Er8CoGa3 (P63mc): theory against experiment

Lattice constant a: calculated: PBE 9.915 Å | lab: 9.918 Å (Pr8CoGa3 type)
Lattice constant c: calculated: PBE 6.876 Å | lab: 6.813 Å (Pr8CoGa3 type)